| Formula | Symmetry | Case | Theory | Result |
|---|---|---|---|---|
| HgMnCl4 | P2/m | - | r2SCAN+rVV10 | bulk elastic modulus 24 GPa |
| monoclinic SnNbO4 (tin niobium oxide) | Cm, No. 8 | nickel interstitial defect | r2SCAN, against HSE06's band edges | donor ionization energy 0.29 eV; distance of the deepest charge transition level from the closer band edge 0.93 eV |
| triclinic La8V7WO32 (lanthanum vanadium tungsten oxide) | P1, No. 1 | - | DFT-PBEsol | bulk elastic modulus 109 GPa |
| Bi2Ge3O9 | P63/m | N on O's site | r2SCAN, against HSE06's band edges | donor ionization energy 4.38 eV; distance of the deepest charge transition level from the closer band edge 1.61 eV; acceptor transition level of the dopant relative to the valence-band maximum 1.61 eV |